Calculated properties

crystal & space group & case & measured & functional & remark & result \\
\hline
FeCuGa$_2$ & P4/mmm & - & - & LDA & - & density of states within about 0.2 eV of the Fermi level 0.611 states/eV per atom; mean Fermi velocity 3.883 10⁵ m/s; spin polarisation near the Fermi level -21.83 %; largest spin moment on one atom 1.210 μB \\
Mn$_2$Rh$_3$Sb & P$\bar{3}$m1 & - & - & HSE06 & - & density of states within about 0.2 eV of the Fermi level 0.218 states/eV per atom; spin polarisation near the Fermi level 73.66 %; largest spin moment on one atom 4.187 μB \\
Hf2NbAl & Cmcm & -2% uniaxial strain along [001] & - & TASK & - & density of states within about 0.2 eV of the Fermi level 0.697 states/eV per atom \\
Ba2Sc2P2O & I4/mmm & - & - & r²SCAN-L & - & density of states within about 0.2 eV of the Fermi level 0.590 states/eV per atom \\
LaZnPTe & R$\bar{3}$m & - & - & rev-vdW-DF2 & - & density of states within about 0.2 eV of the Fermi level 0.173 states/eV per atom \\
Sn$_2$CdHgS$_4$ & P2/m & - & - & BLYP & - & density of states within about 0.2 eV of the Fermi level 0.151 states/eV per atom \\
EuPd & Cmcm & - & - & PBEsol & doubtful: the average over energy may be far from the value at the Fermi level itself, and can even change the other way & density of states within about 0.2 eV of the Fermi level 4.859 states/eV per atom \\
Np2Pt2Sn & P4/mbm & - & - & PBEsol+SOC & - & density of states within about 0.2 eV of the Fermi level 2.385 states/eV per atom; largest spin moment on one atom 2.985 μB; largest orbital moment on one atom, in size 3.143 μB \\
orthorhombic CrB & - & - & - & r²SCAN+rVV10 & - & density of states within about 0.2 eV of the Fermi level 0.599 states/eV per atom; mean Fermi velocity 3.634 10⁵ m/s \\
W & Pm-3n & - & - & LAK & doubtful & density of states within about 0.2 eV of the Fermi level 0.290 states/eV per atom \\
VWFe & P4/nmm & - & - & PBEsol & - & density of states within about 0.2 eV of the Fermi level 0.569 states/eV per atom; spin polarisation near the Fermi level 3.98 %; largest spin moment on one atom 1.986 μB; magnetocrystalline anisotropy (positive for an easy axis) -0.138 meV/atom; magnetocrystalline anisotropy per volume (positive for an easy axis) -1.681 MJ/m³; orbital moment of the most magnetic element 0.051 μB \\
Rh$_8$Cu & I4/mmm & - & - & LDA & - & density of states within about 0.2 eV of the Fermi level 1.689 states/eV per atom \\
Co2PtTiSi2 & P-4m2 & on the lattice of Co2PtNiSi2 & - & LDA & - & density of states within about 0.2 eV of the Fermi level 0.909 states/eV per atom \\
PbHg$_2$Se$_2$Te & Immm & - & - & TM & - & density of states within about 0.2 eV of the Fermi level 0.312 states/eV per atom \\
Rh$_2$CoPtAl$_4$ & R$\bar{3}$m & - & - & PBEsol & - & density of states within about 0.2 eV of the Fermi level 0.504 states/eV per atom; spin polarisation near the Fermi level 19.27 %; largest spin moment on one atom 0.601 μB; shear modulus (Hill average) 56.93 GPa; Young's modulus (Hill average) 156.1 GPa; elastic constant C11 323.8 GPa \\
W$_2$GaC & R3m & - & - & PBEsol & - & density of states within about 0.2 eV of the Fermi level 0.625 states/eV per atom; mean Fermi velocity 4.459 10⁵ m/s; shear modulus (Hill average) 92.18 GPa; Young's modulus (Hill average) 242.2 GPa; elastic constant C11 300.7 GPa; elastic constant C12 110.3 GPa \\
Cu$_3$Bi & Pmmn & - & - & PBEsol & - & density of states within about 0.2 eV of the Fermi level 0.375 states/eV per atom \\
BaMg$_2$Cd$_3$ & P4/mmm & - & - & PBEsol & - & density of states within about 0.2 eV of the Fermi level 0.470 states/eV per atom; shear modulus (Hill average) 22.21 GPa; Young's modulus (Hill average) 55.49 GPa; elastic constant C11 48.61 GPa; elastic constant C12 25.15 GPa; elastic constant C13 29.31 GPa \\
Ti$_2$AlC MAX phase & P6$_3$/mmc & - & - & optB88-vdW & - & density of states within about 0.2 eV of the Fermi level 0.357 states/eV per atom \\
A15 V$_3$Ni & - & (001) in-plane biaxial strain of +1.2% & - & r2SCAN & - & density of states within about 0.2 eV of the Fermi level 1.391 states/eV per atom; mean in-plane stress, positive in tension 5.111 GPa \\
W$_4$Ir$_2$PtAg & Pmm2 & (001) in-plane biaxial strain of -1% & - & r2SCAN & - & density of states within about 0.2 eV of the Fermi level 0.499 states/eV per atom; energy relative to the unstrained cell 6.296 meV/atom; mean in-plane stress, positive in tension -6.634 GPa \\
TiIn$_2$AlO$_6$ & R3 & (0001) in-plane biaxial strain of +2% & - & WC & - & density of states within about 0.2 eV of the Fermi level 0.434 states/eV per atom; spin polarisation near the Fermi level 86.86 %; largest spin moment on one atom 0.547 μB \\
CuZnF$_5$ & C2/m & keeping the CuHgF$_5$ lattice & - & r2SCAN & - & density of states within about 0.2 eV of the Fermi level 0.207 states/eV per atom; spin polarisation near the Fermi level 36.83 %; largest spin moment on one atom 1.126 μB \\
UGeSe & I4/mmm & [001] axis strained by +1.5%, remaining dimensions unchanged & unstrained UGeSe (UGeTe type, I4/mmm): ordered moment 0.3 μB (for U) & HSE06 & - & density of states within about 0.2 eV of the Fermi level 0.177 states/eV per atom; spin polarisation near the Fermi level 7.86 %; largest spin moment on one atom 1.954 μB \\